| Compound | Space group | Case | Theory | Remark | Result | experiment |
|---|---|---|---|---|---|---|
| NiCo$_{5}$Ta$_{2}$Ti$_{2}$ | P4/mmm | - | SevenNet-0 (machine-learned potential) | - | V/N 13.2 Å^3/atom | - |
| Cu$_{3}$Mn | Cmmm | - | PW91 | not the ground state | calculated bandgap 0.00 eV | - |
| InAg$_{5}$AsO$_{6}$ | P312 | +0.5% biaxial strain parallel to (0001) | PBEsol | - | out-of-plane strain ε$_{⊥}$ for the (0001) orientation -0.374 % | - |
| Pb$_{5}$Zn$_{3}$O$_{8}$ | P4mm | - | MACE-MPA-0+D3(BJ) (machine-learned potential) | - | lowest optical-branch frequency at the BZ center (negative for an imaginary mode) -134.9 cm^-1 | - |
| SnS2 | - | sheet | PBE | - | ionization potential 6.82 eV | - |
| ScInN$_{2}$ | P$\bar{4}$m2 | - | GW (G₀W₀@PBE) | - | calculated lowest direct band-gap energy E$_{dir}$ 2.558 eV | - |
| SnMn$_{3}$N | R$\bar{3}$m | under an applied pressure of 8 GPa | LDA | - | magnetization M 0.00 Bohr magnetons per atom | SnMn3N (perovskite, Pm-3m) at ambient pressure: saturation moment per atom = 0.396 μB (ferromagnetic, per Mn atom) |
| wurtzite CdS | P63mc | +1.6% biaxial strain in the (0001) plane, other dimensions held | Stillinger-Weber (force field) | - | ΔE vs. the undeformed cell 5.923 meV per atom; mean in-plane stress (negative in compression) 2.320 GPa | - |